First-principles data

crystal, space group, case, theory, remark, result, measured
tetragonal YOF, -, "(100) surface, 9.5 Å thin film", revTPSS, doubtful: it includes the strain energy of another functional's geometry, surface energy σ 1.06 J m-2, -
NaPtInPb, F-43m, "(110) surface, 7.3 Å film", PET-OMAD-S (machine-learned potential), -, surface energy σ 0.34 J m-2, -
Sc4InN5, "R-3m, rhombohedral", "neutral N vacancy (VN) (site 3 of 3), 30-atom cell, μi = μi(pure element)", DFT-r2SCAN, -, E_form 4.15 eV, -
In4GaP2Sb3, "Cm, monoclinic", "neutral In antisite on the P site (InP) (next to 1 Ga and 3 In), 30-atom cell, μi = μi(pure element)", DFT-PBE, doubtful, E_form 1.72 eV, -
B2 RuAl, -, "neutral Ru vacancy (VRu), in the aluminum-rich limit, using a cell of 32 atoms", DFT-PBEsol, -, E_form 0.48 eV, -
MgH4ZnO4, -, "neutral O vacancy (VO) (3-fold site) in a sheet, 20-atom cell, μi = μi(pure element)", DFT-PBE, -, E_form 3.74 eV, -
scheelite ZrGeO4, -, -, SevenNet-l3i5 (machine-learned potential), -, ΔHf -2.50 eV per atom, -
CdSnPAs, "R3m, rhombohedral", "(11-20) surface, 6.4 Å thin film", DFT-PBE, -, workfunction 5.09 eV, -
Li2SnWO6, R3, "neutral Li interstitial, 40-atom cell", DFT-PBEsol, -, maximum host-atom displacement 0.521 Å, -
wurtzite GaP, "P6_3mc, hexagonal", -, DFT-PBEsol, -, elastic constant C44 42.65 GPa; isotropic Poisson ratio (VRH) 0.244; longitudinal wave velocity of the polycrystalline aggregate 6.096 km s⁻¹; aggregate shear-wave velocity VS 3.549 km s⁻¹; Debye characteristic temperature from elastic data 431.1 K, "GaP (F-43m): Poisson's ratio 0.31 (single crystal), longitudinal speed of sound 6.33 km/s, transverse speed of sound 3.75 km/s, Debye temperature 446 K (300 K)"
SnSi3Ge4, "P3m1, trigonal", "neutral interstitial Si (Si_i), 32-atom cell, μi = μi(pure element)", DFT (LDA), -, E_form 1.68 eV, -
Nb2AsP, Imm2, -, DFT-PBE, doubtful, density of states within about 0.2 eV of the Fermi energy 0.182 states/eV per atom; avg. Fermi velocity vF 3.077 10⁵ m/s, -
HfZrTiN3, Imm2, "(010) surface, 4.4 Å film", DFT-PBEsol, -, density of states within about 0.2 eV of the Fermi energy 0.472 states/eV per atom, -
WGeSi, "Amm2, orthorhombic", -, MACE-MPA-0 (machine-learned potential), -, ΔHf -0.15 eV per atom, -
rammelsbergite (NiAs2), -, "Co dopant on a Ni site (CoNi), site fraction 1/8", DFT-r2SCAN, "doubtful: the k-mesh, or the interpolation on it, may be too coarse", lattice constant a 4.773 Å; unit cell dimension c 3.518 Å, -
ZrSnS4, "P2/m, monoclinic", "2D form, 2-layer stack", WC, doubtful: the gap is so narrow that the bands may be crossed or inverted, computed band gap Eg 0.13 eV, -